Ni-Zn-Ga compound Ni3ZnGa2 (P4/mmm) by r2SCAN => reflectivity (450 nm) 38 %, reflectivity (550 nm) 43 %, reflectivity (633 nm) 50 %, reflectivity (650 nm) 52 %
Zr2FeCo6 (C2/m) by r2SCAN => EFG Vzz (Zr) 4.89 ×10²¹ V/m², η of the EFG at Zr 0.26, Zr quadrupolar coupling magnitude 20.8 MHz, highest-frequency Zr NQR line 6.16 MHz, EFG Vzz (Fe) -3.54 ×10²¹ V/m², η of the EFG at Fe 0.89
Ni-Rh-Ir compound Ni2Rh3Ir2 (P-1) by r2SCAN => bulk modulus B 267 GPa
LaPdGa2Al (I-4m2) by r2SCAN => mean interband ε″ (800–2500 nm) 29
Na4Al3Ge3O12Br (P-43n) by r2SCAN => electron density-of-states effective mass 0.47 m₀, effective density of states in the conduction band at 300 K 8e+18 per cm³, gap to the next-higher conduction band 1.71 eV, hole DOS mass mdh 32 m₀, 300 K effective density of valence-band states NV 4.6e+21 per cm³, energy offset between the first and second valence bands 0.00 eV
barium rhodium germanide (Ba3Rh4Ge4) (I-43m) by r2SCAN => electron occupation of the 4p subshell per germanium atom 3.1, centroid of the occupied Ge 4p PDOS (EF = 0) -2.66 eV
scandium rhodium silicide (Sc2RhSi3) (P63/mmc) by r2SCAN => reflectivity (450 nm) 50 %, reflectivity (550 nm) 53 %, reflectivity (633 nm) 55 %, reflectivity (650 nm) 55 %
Sc-Mo-Mn compound Sc2MoMn (P4mm) by r2SCAN => average QTAIM atomic volume of Sc 16.3 Å^3, average QTAIM atomic volume of Mo 24.6 Å^3, average QTAIM atomic volume of Mn 20.2 Å^3
thallium lead oxide (Tl2PbO4) (Fd-3m) by r2SCAN with spin–orbit coupling => spin splitting of the valence band 0.00 meV, valence-band linear Rashba/Dresselhaus spin-splitting coefficient 0.00 eV Å, CB spin splitting 0.00 meV, conduction-band spin-splitting coefficient α 0.00 eV Å
Zr(AsO4)F (C2/m) by r2SCAN => electron occupation of the 4d subshell per zirconium atom 1.6, Zr 4d-band center vs. VBM (occupied states) -3.52 eV, electron occupation of the 4s subshell per arsenic atom 0.5, As 4s-band center vs. VBM (occupied states) -8.20 eV, electron occupation of the 4p subshell per arsenic atom 1.1, As 4p-band center vs. VBM (occupied states) -4.52 eV
radium technetium fluoride (Ra2TcF8) (C2/m) by r2SCAN => 300 K effective density of valence-band states NV 2.2e+21 per cm³, energy offset ΔE to the next same-spin valence band 0.01 eV, depth of the opposite-spin valence-band top below the VBM 1.50 eV
Mg-Pd-In compound Mg8Pd2In (C2/m) by r2SCAN => bulk modulus B 53 GPa